NbO5V (#129), at p = 3 GPa; PBEsol; lowest optical phonon at the zone centre (negative if imaginary) -68.38 cm⁻¹
BrC2NO (#2), at p = 4.5 GPa; r2SCAN+D3(BJ) (remark: without LO-TO splitting); highest zone-center phonon frequency 2302 cm⁻¹
AsIn2O8Ta (#65); HSE06; theoretical smallest direct gap 2.865 eV; hole mass (harmonic mean over directions) 1.861 m_e; shear modulus (Hill average) 93.33 GPa; Young's modulus (Hill average) 242.4 GPa; Poisson's ratio (Hill average) 0.299; longitudinal speed of sound in a polycrystal 6.664 km/s
Cd3Hg2Zn3S8 (P3m1), at 1.5 GPa; r2SCAN; lowest optical phonon at the zone centre (negative if imaginary) 15.05 cm⁻¹